Calculated properties

* the CsCl-type NiAl(110) / CsCl-type RhAl(110) junction, listed from the bottom up, strained by up to 2%, close-packed rows parallel: PBEsol + Landauer transport (remark: the same calculation in r2SCAN missed its lab check on sharp joins of pure metals; an idealized interface) specific resistance 2.21 fΩ m², mean electron reflection probability (incident from the lower NiAl) 74.1 %, mean electron reflection probability (incident from the upper RhAl) 41.6 %, Landauer conductance per area 0.2621 ×10¹⁵ S/m²
* amorphous SiO2 with 2.1 OSiMe3 and 2.1 OH per nm², O atom (in O4Ru; bonded to Ru, and to C of the surface) of reacted RuO4 (turned into CH3O4Ru (with CH3 from the slab, on Si)), coverage 0.69 per nm²: PBEsol ΔSCF on r2SCAN+rVV10 geometries (remark: not checked against measurements; one small patch, and a learned potential made the glass; the surface is metastable, as it has a lower form; other products may be lower) core-level O 1s binding-energy shift (relative to O bonded to Ru in gaseous RuO4) -2.33 eV
* thermal ALD of Ru on Ru(0001) from alternating pulses of ruthenocene (RuCp2) and HCHO, doses: 10 Pa for 2 s then 100 Pa for 10 s, with 5 s purges: a mean-field microkinetic model on rev-vdW-DF2 (worse than guessing on published processes) (remark: this model missed its lab check; the model has no sink for the precursor's carbon, so any that stays limits growth; no growth of Ru, with solid C favoured; that may be false, as this functional puts deposition too far uphill; not yet steady) net Ru growth per cycle (100 °C) 0.0065 atoms/nm²
* intermediate minimum on the potential energy surface for the gas-phase ligand exchange NbBr5 + AlH3 → NbHBr4 + AlH2Br, singlet state, after bond formation but before bond cleavage: PBE0-D3(BJ)//ωB97X-D3(BJ) (remark: not checked against measurements) enthalpy at 298 K relative to the separated reactants -136.2 kJ/mol
* the gas-phase oxidative addition Ir(EtCp)(CO) + H2 → IrH2(EtCp)(CO): ωB97X-D3(BJ) H-H distance (broken bond, in the product) 1.98 Å, H-H Mayer bond order (broken bond, in the product) 0.03, Ir-H distance (new bond in the product) 1.58 Å, Ir-H Mayer bond order (new bond in the product) 0.88, Hirshfeld charge on the Ir in the product 0.06 e
* the gas-phase dissociative electron attachment e⁻ + SiHMe2 → SiHMe + CH3⁻: PBE0-D3(BJ)//ωB97X-D3(BJ) (remark: not checked against measurements) thermochemical threshold energy at 0 K 2.96 eV
* AgAuZn2 (Fm-3m): LAK (remark: not checked against measurements) Fermi surface area summed over both spins 35.6 Å⁻², mean Fermi velocity 15.1 ×10⁵ m/s, density of states at the Fermi level 0.228 states/(eV atom)
* SiH2(NMe2)2 adsorbed on Si0.5Ge0.5(100)-(2×1), with one H on each dimer atom, molecularly adsorbed at 0.82 per nm²: ωB97M-V//r2SCAN+rVV10 (remark: not checked against measurements; one random arrangement of the alloy) adsorption energy (negative if bound) -0.66 eV